Simulation summary

At the MACE-MPA-0 (machine-learned potential) level, Ni2GaAs in Pmn21 (remark: without LO-TO splitting) shows a highest zone-center phonon frequency of 234 cm⁻¹.

At the SevenNet-l3i5 (machine-learned potential) level, IrPtSi2 in P21/m (remark: without LO-TO splitting) shows a highest zone-center phonon frequency of 399 cm⁻¹.

According to MACE-MPA-0 (machine-learned potential), Cu$_2$InAlO$_4$ in P$\bar{3}$m1 (remark: without LO-TO splitting) has a highest zone-center phonon frequency of 711 cm⁻¹.

According to rigid-ion Morse (force field), Al$_4$GeO$_8$ in C2/m (remark: without LO-TO splitting) has a highest zone-center phonon frequency of 953 cm⁻¹.

According to PET-OMat-S (machine-learned potential), AuCuSn$_2$ in P$\bar{3}$m1 (remark: without LO-TO splitting) has a highest zone-center phonon frequency of 201 cm⁻¹.

At the PBE level, Nb$_3$Al$_8$ in C2/m (remark: without LO-TO splitting) shows a highest zone-center phonon frequency of 344 cm⁻¹.

According to MACE-MPA-0 (machine-learned potential), SrZn$_2$Si$_2$ in Imm2 (remark: without LO-TO splitting) has a highest zone-center phonon frequency of 290 cm⁻¹.

At the PET-OMat-S (machine-learned potential) level, K$_5$AuSb$_2$ in R$\bar{3}$m (remark: without LO-TO splitting) shows a highest zone-center phonon frequency of 158 cm⁻¹.